Y3Sc2Al3O12 garnet
functional: r2SCAN
computed band gap: 4.96 eV
experiment: band gap 6.0 eV (garnet, 298 K)

Pr2Cu2Ge3 in #63
functional: linear response in r2SCAN
electron-phonon coupling constant λ (r2SCAN): 0.25

ErVO4 in I41/a
functional: r2SCAN
a-axis lattice thermal conductivity at 300 K (r2SCAN, phonon BTE): 7.00 W/(m K)
r2SCAN lattice thermal conductivity κ_L in the b direction at 300 K from the phonon Boltzmann equation: 7.00 W/(m K)
κ_L,c(300 K) from DFT (r2SCAN) + phonon BTE: 5.77 W/(m K)
phonon mean free path at 50% cumulative lattice thermal conductivity at 300 K (BTE, r2SCAN): 34.9 nm
isotope-pure κ_ph at T = 300 K, averaged over directions (BTE, r2SCAN): 6.61 W/(m K)
proportion of heat-carrying phonon scattering due to four-phonon interactions in an r2SCAN BTE calculation at 300 K: 2.9 %

Ce3Pt8Au in #160
functional: r2SCAN
mean atomic volume: 18.9 A^3/atom

SbS2 in #4
functional: strained cells' stresses (r2SCAN+rVV10)
longitudinal elastic constant supplied to AMSET: 42 GPa

Sc3MgRu2 in P4/mmm
functional: r2SCAN, for the best-conducting or the mean polarisation
remark: above a zero of ε1 at 2.36 eV that is too damped to count
E_pl of the lowest plasmon mode (best-conducting or average polarization): 11.73 eV

scheelite-type barium molybdate
functional: r2SCAN
a-axis lattice thermal conductivity at 300 K (r2SCAN, phonon BTE): 2.75 W/(m K)
r2SCAN lattice thermal conductivity κ_L in the b direction at 300 K from the phonon Boltzmann equation: 2.75 W/(m K)
κ_L,c(300 K) from DFT (r2SCAN) + phonon BTE: 2.23 W/(m K)
phonon mean free path at 50% cumulative lattice thermal conductivity at 300 K (BTE, r2SCAN): 15.9 nm
isotope-pure κ_ph at T = 300 K, averaged over directions (BTE, r2SCAN): 2.60 W/(m K)
proportion of heat-carrying phonon scattering due to four-phonon interactions in an r2SCAN BTE calculation at 300 K: 12.3 %

spinel CoCr2O4 in Fd-3m, temperature: 300
functional: Boltzmann equation in PET-OMat, on a structure that the potential relaxed and DFT didn't
remark: without scattering by spins
average κ_L at 300 K (MLIP, BTE): 42.85 W/(m K)
highest principal lattice thermal conductivity at 300 K from the Peierls–Boltzmann equation with a machine-learned force field: 42.85 W/(m K)
lowest directional lattice thermal conductivity at 300 K from the Boltzmann transport equation with a machine-learning interatomic potential: 42.85 W/(m K)
κ_L anisotropy (max/min) at 300 K from the phonon BTE with an ML potential: 1.00
direction-averaged LTC in the isotopically pure limit at 300 K (MLP-based phonon BTE): 43.22 W/(m K)
κ_ph(300 K) along a from Boltzmann transport with a machine-learned force field: 42.85 W/(m K)

Y6ZrO12 in R-3
functional: r2SCAN
ρ: 5.17 g cm⁻³
atomisation energy per atom: 6.98 eV/atom

α-zinc orthovanadate
functional: r2SCAN
high-frequency dielectric constant ε_∞: 4.59
lowest optical phonon frequency: 100 1/cm
frequency of the highest optical mode at the Γ point (LO–TO splitting included): 929 1/cm
maximum principal refractive index n_max: 2.15
largest principal component of the Born dynamical charge on vanadium: 4.01 e

VOs in #221
functional: r2SCAN
maximum atomic magnetic moment μ_max: 0.82 Bohr magnetons
magnetic polarization J: 0.31 T
abs((N_↑ − N_↓)/(N_↑ + N_↓)) at E_F: 65 %
FM stabilisation energy against the most favourable competing order: 41 meV per magnetic atom

rhombohedral samarium oxyfluoride
functional: HSE06
remark: 4f levels left out
computed E_g^dir: 6.24 eV
computed band gap in the presence of spin-orbit coupling: 6.22 eV

Ba3Pt4Bi4 in #44
functional: r2SCAN+rVV10
ρ: 10.62 g cm⁻³
energy relative to competing phases: 37 meV per atom
atomisation energy per atom: 4.51 eV/atom
electronic density of states at the Fermi level N(E_F): 0.39 per eV per atom

La3Co2TlSn6 in #65
functional: r2SCAN+rVV10
ρ: 8.19 g cm⁻³
energy relative to competing phases: 9 meV per atom
atomisation energy per atom: 4.39 eV/atom
electronic density of states at the Fermi level N(E_F): 0.51 per eV per atom

germanium diselenide (GeSe2) in #122, (110) surface
functional: r2SCAN
valence band maximum below the vacuum level: 5.93 eV

AgAl3As2Te2 in P-4m2
functional: r2SCAN+rVV10
shear modulus G: 25 GPa
elastic modulus: 66 GPa